Task: estimate the harmonic transition-state theory on optB88-vdW//rev-vdW-DF2 result for the elementary step Al(CH3CH(CH2)CH3)I2* → CH3CH(CH2)CH3* + AlI2* on Al3Ti(110) with Al termination (remark: the same calculation in rev-vdW-DF2 missed its lab check on barriers; an adsorbate has partly split).
Answer: lg(k_fwd/s⁻¹) at 200 °C 7.6, lg(k_fwd/s⁻¹) at 300 °C 8.4 and lg(k_fwd/s⁻¹) at 400 °C 9.0

Q: What does r2SCAN+rVV10//rev-vdW-DF2 give for the reaction Rh(hfac)(CO)2(g) + CH3CH(CH3)OH(g) → Rh(s) + 1/2 Hhfac(g) + CH3C(CH3)O(g) + CHF3(g) + 1/4 C2H4(g) + 3 CO(g) (Hhfac: hexafluoroacetylacetone (enol), hfac: hexafluoroacetylacetonate) (remark: this method missed its lab check, putting depositions too far uphill)?
A: The electronic reaction energy ΔEr is 2.71 eV, the thermodynamic driving force as ΔG of reaction at 200 °C, each gas at 1 bar is -0.46 eV, the thermodynamic driving force as ΔG of reaction at 300 °C, each gas at 1 bar is -1.06 eV and the thermodynamic driving force as ΔG of reaction at 400 °C, each gas at 1 bar is -1.65 eV.

Q: What does r2SCAN on r2SCAN+rVV10 geometries give for a free-standing (001) film of 6 cation layers cut from polar orthorhombic (Pca21) Hf0.5Zr0.5O2 (polar axis c, Hf and Zr in alternate planes, with 2 H2O taken up on each face and 1 × (H⁺ taken off on the positive face and H⁺ added on the negative face) per 26 Å² cell) (remark: not checked against measurements; sensitive to the arrangement of H)?
A: The vacuum-level shift on going from the negatively to the positively polarised face is 0.53 eV.

Q: What does optB88-vdW//rev-vdW-DF2 give for MoCl5* on Cl-precovered Mo(110), 8.0 Cl nm⁻² (lateral cell area: 1.12 nm²) (remark: the same calculation in rev-vdW-DF2 missed its lab check on clean surfaces; the layer rearranges into a higher form than its reference, and a lower one may exist; an adsorbed state may be short-lived)?
A: The surface binding energy of the adsorbate, Eb (negative if bound) is -1.20 eV.

Q: What does ωB97M-V//ωB97X-D3(BJ) give for the gas-phase dissociation V(OiPr)3 → V(OiPr)2 + OiPr (remark: not checked against measurements)?
A: The dissociation energy at 0 K is 3.50 eV.

Q: What does ωB97M-V//ωB97X-D3(BJ) give for the gas-phase dissociation Mo(NtBu)2(NMe2)2⁺ → Mo(NtBu)2(NMe2)⁺ + NMe2 (remark: not checked against measurements)?
A: The dissociation energy at 0 K is 2.66 eV.

Task: estimate the PBEsol (partly with r2SCAN force constants) + T-matrix and Boltzmann transport result for Zr on B's site in BN (F-43m) (charge +1, no free-carrier scattering, 1e20 defects/cm³) (remark: the same calculation in r2SCAN missed its lab check on dopants that give free carriers; the defect's scattering is probably a little low; from a small supercell, whose images affect the defect strongly).
Answer: lattice thermal conductivity κL at 300 K for a boundary mean free path of 20 nm 55.8 W m⁻¹ K⁻¹, lattice thermal conductivity κL at 300 K for a boundary mean free path of 100 nm 130 W m⁻¹ K⁻¹ and lattice thermal conductivity κL at 300 K for a boundary mean free path of 1000 nm 205 W m⁻¹ K⁻¹

Q: What does r²SCAN give for Cl-substituted SnO2 (P42/mnm, O-site dopant fraction x = 2.08%, N_Cl = 1.1×10²¹ cm⁻³) (neutral dopants in a periodic supercell, undoped r2SCAN lattice parameters, C2v site symmetry, without SOC) (remark: the same calculation in HSE06 missed its lab check; another form is close in energy, and other methods may prefer it)?
A: The calculated Eg(doped) − Eg(undoped), taken between host-like band edges is 0.004 eV.

Q: What does scalar-relativistic r2SCAN give for an isolated pair of neutral Si and Au atoms (lowest electronic state found, the interaction energy over the bare nuclei's repulsion) (remark: not checked against measurements)?
A: The screening function at an interatomic distance of 0.25 Å is 0.162, the screening function at an interatomic distance of 0.3 Å is 0.124, the screening function at an interatomic distance of 0.35 Å is 0.0975, the screening function at an interatomic distance of 0.4 Å is 0.0777, the screening function at an interatomic distance of 0.45 Å is 0.0621 and the screening function at an interatomic distance of 0.5 Å is 0.0500.

Q: What does harmonic transition-state theory on r2SCAN+rVV10//rev-vdW-DF2 give for F loss from SiF4* to give SiF3* and F* on the Si-terminated (112) facet of tetragonal-phase MoSi2 already covered by 14.5 F adatoms per nm² (lateral cell area: 1.24 nm²) (remark: the same calculation in rev-vdW-DF2 missed its lab check on clean surfaces' barriers; the layer has a lower arrangement that the search missed; the surface itself rearranges; counts from the reactant's rearranged layer; the top may be too high, as its layer is in a higher form than the reactant's; may include a further rebuilding of the surface; only an estimate, as no saddle converged)?
A: The log10 of the unblocked reaction probability per gas-surface encounter at 300 °C (no blocking by the layer) is -28.3.

Q: What does PBEsol ΔSCF on r2SCAN+rVV10 geometries give for a C atom (in C2H6Al; bonded to 3 H and Al, and to Ru of the surface) of reacted AlMe2Cl (split into C2H6Al (on Ru) and Cl (on Al and Ru)) on bare RuAl(110) surface (surface coverage 1.00 nm⁻²) (remark: its lab check passed, but had no case like this; other products may be lower)?
A: The binding energy of the C 1s photoemission line (zero at the Fermi level, calibrated using one measured line) is 283.66 eV.

Task: estimate the r2SCAN+rVV10//rev-vdW-DF2 result for Ti(cyclo[CCHCHCHCH])Cl3 adsorbed on N/Ti-terminated TiN(100) (remark: the same calculation in rev-vdW-DF2 missed its lab check).
Answer: E_f (vs. Ti(s), CH4(g), HCl(g), H2(g)) -1.54 eV